* CoTeSe [P3m1]: r2SCAN+rVV10 E_exf 35.5 meV/Å², exfoliation energy E_exf 132 meV atom⁻¹, E_exf (unrelaxed layer) 43.0 meV/Å², monolayer density of states at the Fermi level 0.45 per eV per atom, ΔV_vac across the monolayer 0.62 eV
* AuI3La4O4 [Amm2, #38]: r2SCAN+rVV10 E_exf 21.3 meV/Å², exfoliation energy E_exf 61 meV atom⁻¹, ΔV_vac across the monolayer 0.29 eV
* Br2Cu2O4Sr3 [I4/mmm, #139]: r2SCAN+rVV10 E_exf 19.7 meV/Å², exfoliation energy E_exf 28 meV atom⁻¹, monolayer ionization energy 6.04 eV, electron affinity EEA of the free-standing monolayer 5.68 eV
* STeV [P3m1, #156]: r2SCAN+rVV10 E_exf 23.4 meV/Å², exfoliation energy E_exf 81 meV atom⁻¹, monolayer density of states at the Fermi level 0.29 per eV per atom, VB–CB overlap (monolayer) 0.68 eV, ΔV_vac across the monolayer 0.84 eV
* lithium gold iodide (LiAuI4) [P21/c, #14]: r2SCAN+rVV10 E_exf 15.2 meV/Å², exfoliation energy E_exf 78 meV atom⁻¹, monolayer ionization energy 6.43 eV
* GeS3SeZr [Cmc21, #36]: r2SCAN+rVV10 E_exf 20.7 meV/Å², exfoliation energy E_exf 65 meV atom⁻¹, monolayer ionization energy 5.56 eV, electron affinity EEA of the free-standing monolayer 4.37 eV
* C6H4CdN4S2 [P21/m, #11]: r2SCAN+rVV10 E_exf 14.6 meV/Å², exfoliation energy E_exf 30 meV atom⁻¹, monolayer ionization energy 5.74 eV, electron affinity EEA of the free-standing monolayer 3.11 eV, monolayer thickness excluding van der Waals radii 6.61 Å
* F2O6S2Zn [P-3, #147]: r2SCAN+rVV10 E_exf 12.3 meV/Å², exfoliation energy E_exf 24 meV atom⁻¹, monolayer ionization energy 8.30 eV, electron affinity EEA of the free-standing monolayer 2.12 eV
* bismuth scandium sulfide (BiScS2) [P3m1, #156]: r2SCAN+rVV10 E_exf 61.7 meV/Å², exfoliation energy E_exf 177 meV atom⁻¹, E_exf (unrelaxed layer) 75.1 meV/Å², exfoliation energy from a more stable stacking 68.1 meV/Å², monolayer density of states at the Fermi level 0.14 per eV per atom
* titanium selenide (TiSe2) [R-3m, #166]: r2SCAN+rVV10 E_exf 13.5 meV/Å², exfoliation energy E_exf 49 meV atom⁻¹, exfoliation energy from a more stable stacking 21.8 meV/Å², monolayer density of states at the Fermi level 0.21 per eV per atom, VB–CB overlap (monolayer) 0.24 eV
* PdPoBr2 [P21/m]: r2SCAN+rVV10 E_exf 19.6 meV/Å², exfoliation energy E_exf 67 meV atom⁻¹, monolayer ionization energy 6.78 eV
* bismuth telluride (BiTe2) [C2/m, #12]: r2SCAN+rVV10 E_exf 21.0 meV/Å², exfoliation energy E_exf 142 meV atom⁻¹, E_exf (unrelaxed layer) 31.2 meV/Å²
* PS3Te [P21/c, #14]: r2SCAN+rVV10 E_exf 16.2 meV/Å², exfoliation energy E_exf 81 meV atom⁻¹, monolayer ionization energy 5.48 eV
* strontium phosphide (SrP15) [P-1, #2]: r2SCAN+rVV10 E_exf 25.3 meV/Å², exfoliation energy E_exf 48 meV atom⁻¹, monolayer density of states at the Fermi level 0.35 per eV per atom, Φ_monolayer 4.11 eV, monolayer thickness excluding van der Waals radii 9.87 Å
* C11H16Ag4I4N4 [P2/c, #13]: r2SCAN+rVV10 E_exf 17.4 meV/Å², exfoliation energy E_exf 37 meV atom⁻¹, monolayer ionization energy 4.85 eV
* ScSiTe3 [P-31m]: r2SCAN+rVV10 E_exf 16.2 meV/Å², exfoliation energy E_exf 69 meV atom⁻¹, exfoliation energy from a more stable stacking 16.4 meV/Å²
* Br2I4NiTl2 [C2/m, #12]: r2SCAN+U+rVV10 E_exf 18.8 meV/Å², exfoliation energy E_exf 91 meV atom⁻¹, monolayer ionization energy 5.53 eV
* KC4O3SF9 [P-1]: r2SCAN+rVV10 E_exf 11.7 meV/Å², exfoliation energy E_exf 9 meV atom⁻¹, monolayer ionization energy 7.48 eV, electron affinity EEA of the free-standing monolayer 1.17 eV, monolayer thickness excluding van der Waals radii 16.17 Å
* C14H14MnN10 [P-1, #2]: r2SCAN+rVV10 E_exf 14.2 meV/Å², exfoliation energy E_exf 17 meV atom⁻¹, monolayer ionization energy 3.68 eV, electron affinity EEA of the free-standing monolayer 2.92 eV
* SSeV [P3m1, #156]: r2SCAN+rVV10 E_exf 23.4 meV/Å², exfoliation energy E_exf 75 meV atom⁻¹, monolayer density of states at the Fermi level 0.24 per eV per atom, VB–CB overlap (monolayer) 0.33 eV, ΔV_vac across the monolayer 0.36 eV
* Nb2PtS4Se2 [C2/m, #12]: r2SCAN+rVV10 E_exf 23.4 meV/Å², exfoliation energy E_exf 79 meV atom⁻¹, monolayer density of states at the Fermi level 0.14 per eV per atom, VB–CB overlap (monolayer) 0.60 eV, Φ_monolayer 5.63 eV
* silver copper fluoride (AgCuF5) [Cmcm, #63]: r2SCAN+rVV10 E_exf 15.4 meV/Å², exfoliation energy E_exf 44 meV atom⁻¹, exfoliation energy from a more stable stacking 20.8 meV/Å², Φ_monolayer 7.81 eV
* ordered SnSe0.5S0.5 [P21/m, #11]: r2SCAN+rVV10 E_exf 32.2 meV/Å², exfoliation energy E_exf 148 meV atom⁻¹, ΔV_vac across the monolayer 0.01 eV
* uranium zirconium sulfide (UZr2S6) [P-31m, #162]: r2SCAN+rVV10 E_exf 16.8 meV/Å², exfoliation energy E_exf 70 meV atom⁻¹, monolayer ionization energy 5.46 eV